Calculated properties

## surface reaction CH$_3$CCHC(CH$_3$)O(ads) + O(ads) → CH$_3$CCHC(CH$_2$)O(ads) + OH(ads) on Mo(110)
harmonic transition-state theory on optB88-vdW//rev-vdW-DF2 results
remark: the same calculation in rev-vdW-DF2 missed its lab check on barriers
log10 of the site-normalized forward rate constant in s⁻¹ at unit coverages, 200 °C: -1.9
log10 of the site-normalized forward rate constant in s⁻¹ at unit coverages, 300 °C: 0.7
log10 of the site-normalized forward rate constant in s⁻¹ at unit coverages, 400 °C: 2.5
log10(k$_{rev}$/s⁻¹) at 300 °C, per site at unit coverages: 6.5

## Ir(111) surface step from IrO(acac)* to Ir(acac)* + O*, acac: acetylacetonate
harmonic transition-state theory on r2SCAN+rVV10//rev-vdW-DF2 results
remark: the same calculation in rev-vdW-DF2 missed its lab check on barriers
log10(k$_f$/s⁻¹) at 200 °C: 5.8
log10(k$_f$/s⁻¹) at 300 °C: 7.1
log10(k$_f$/s⁻¹) at 400 °C: 8.0
log10(k$_{rev}$/s⁻¹) at 300 °C, per site at unit coverages: 6.5

## the reaction SiI2CH2CHCH2* → SiICH2CHCH2* + I* on Ni/Si-terminated NiSi(111)
harmonic transition-state theory on optB88-vdW//rev-vdW-DF2 results
remark: the same calculation in rev-vdW-DF2 missed its lab check on barriers
log10(k$_f$/s⁻¹) at 200 °C: 11.7
log10(k$_f$/s⁻¹) at 300 °C: 11.9
log10(k$_f$/s⁻¹) at 400 °C: 12.1

## dissociation of adsorbed HCO into adsorbed CH and O on the Al/Sc-terminated Al$_3$Sc(111) surface
harmonic transition-state theory on r2SCAN+rVV10//rev-vdW-DF2 results
remark: the same calculation in rev-vdW-DF2 missed its lab check on barriers
log10(k$_f$/s⁻¹) at 200 °C: 11.7
log10(k$_f$/s⁻¹) at 300 °C: 12.0
log10(k$_f$/s⁻¹) at 400 °C: 12.2
log10(k$_{rev}$/s⁻¹) at 300 °C, per site at unit coverages: -6.8

## reaction Mo((CH3)3CN)2(CH3NCH2)(N(CH3)2)* → Mo((CH3)3CN)2(N(CH3)2)* + CH3NCH2* on Si-terminated Mo3Si(110)
harmonic transition-state theory on RPBE//rev-vdW-DF2 results
remark: the barrier may be too low, as DFT didn't follow the whole path
log10(k$_f$/s⁻¹) at 200 °C: 10.1
log10(k$_f$/s⁻¹) at 300 °C: 10.7
log10(k$_f$/s⁻¹) at 400 °C: 11.0
log10(k$_{rev}$/s⁻¹) at 300 °C, per site at unit coverages: 2.0

## the reaction TiCl3* → TiCl2* + Cl* on Al-terminated Al3Ti(110)
harmonic transition-state theory on r2SCAN+rVV10//rev-vdW-DF2 results
remark: the same calculation in rev-vdW-DF2 missed its lab check on barriers; may include the slab's own magnetism
log10(k$_f$/s⁻¹) at 200 °C: 8.9
log10(k$_f$/s⁻¹) at 300 °C: 9.6
log10(k$_f$/s⁻¹) at 400 °C: 10.1
log10(k$_{rev}$/s⁻¹) at 300 °C, per site at unit coverages: 11.6

## dissociation of adsorbed CH$_3$C(O)CHC(CH$_2$)O into adsorbed CH$_2$C(O)CHC(CH$_2$)O and H on Ru(0001)
harmonic transition-state theory on optB88-vdW//rev-vdW-DF2 results
remark: the same calculation in rev-vdW-DF2 missed its lab check on barriers
log10(k$_f$/s⁻¹) at 200 °C: 11.0
log10(k$_f$/s⁻¹) at 300 °C: 11.3
log10(k$_f$/s⁻¹) at 400 °C: 11.5
log10(k$_{rev}$/s⁻¹) at 300 °C, per site at unit coverages: 6.5

## reaction Ti(CH3CH(CH3)O)3(CH3C(CH3)O)* → Ti(CH3CH(CH3)O)3* + CH3C(CH3)O* on Si-terminated C54-TiSi2(111)
harmonic transition-state theory on optB88-vdW//rev-vdW-DF2 results
remark: the same calculation in rev-vdW-DF2 missed its lab check on barriers
log10(k$_f$/s⁻¹) at 200 °C: 5.2
log10(k$_f$/s⁻¹) at 300 °C: 6.6
log10(k$_f$/s⁻¹) at 400 °C: 7.6
log10(k$_{rev}$/s⁻¹) at 300 °C, per site at unit coverages: 3.2

## the reaction Ni(tmeda)Cl2* + AlI3* → Ni(tmeda)Cl* + AlClI3* on Al/Ni-terminated NiAl(110), tmeda: tetramethylethylenediamine
harmonic transition-state theory on r2SCAN+rVV10//rev-vdW-DF2 results
remark: the same calculation in rev-vdW-DF2 missed its lab check on barriers; the saddle is mainly another motion than the bond's breaking; further bonds break past the saddle
log10 of the site-normalized forward rate constant in s⁻¹ at unit coverages, 200 °C: 13.0
log10 of the site-normalized forward rate constant in s⁻¹ at unit coverages, 300 °C: 13.1
log10 of the site-normalized forward rate constant in s⁻¹ at unit coverages, 400 °C: 13.1

## the reaction Ti(N(CH3)2)2(NH)Cl2* → Ti(N(CH3)2)2(HCl)NCl* on N/Ti-terminated TiN(100)
harmonic transition-state theory on rev-vdW-DF2 results
remark: this method missed its lab check on barriers
log10(k$_f$/s⁻¹) at 200 °C: -5.1
log10(k$_f$/s⁻¹) at 300 °C: -1.8
log10(k$_f$/s⁻¹) at 400 °C: 0.5
log10(k$_{rev}$/s⁻¹) at 300 °C: 11.9

## reaction of adsorbed cyclo[C(CH$_2$CH$_3$)(O)CHCCHCH] with adsorbed O to adsorbed cyclo[C(CH$_2$CH$_3$)(O)CCCHCH] and OH on Rh(211)
harmonic transition-state theory on optB88-vdW//rev-vdW-DF2 results
remark: the same calculation in rev-vdW-DF2 missed its lab check on barriers
log10 of the site-normalized forward rate constant in s⁻¹ at unit coverages, 200 °C: 3.7
log10 of the site-normalized forward rate constant in s⁻¹ at unit coverages, 300 °C: 5.4
log10 of the site-normalized forward rate constant in s⁻¹ at unit coverages, 400 °C: 6.6
log10(k$_{rev}$/s⁻¹) at 300 °C, per site at unit coverages: 2.4

## dissociation of adsorbed SiH$_2$Cl$_2$ into adsorbed SiH$_2$Cl and Cl on Cu(111)
harmonic transition-state theory on rev-vdW-DF2 results
remark: this method missed its lab check on barriers
log10(k$_f$/s⁻¹) at 200 °C: 8.3
log10(k$_f$/s⁻¹) at 300 °C: 9.1
log10(k$_f$/s⁻¹) at 400 °C: 9.7
log10(k$_{rev}$/s⁻¹) at 300 °C, per site at unit coverages: 5.1
log10 of the probability of reaction per surface impingement from the gas at 300 °C: -3.4